Computed values

DFT (PBEsol) gives Rh4MnHf5 (101) (space group P4/mmm, tetragonal) (9.4 Å thin film) (remark: doubtful) a D(E) averaged from about 0.2 eV below to about 0.2 eV above EF of 0.956 states/eV per atom.